Calculated properties

- MoOBr2 adsorbed on the Mo(110) surface precovered with 8.0 × 10^14 O atoms/cm², periodic surface cell of 1.12 square nanometres: rev-vdW-DF2 (remark: this method missed its lab check on clean surfaces; an adsorbed state may be short-lived) change in adsorption energy relative to the clean surface (positive = weaker binding) 1.29 eV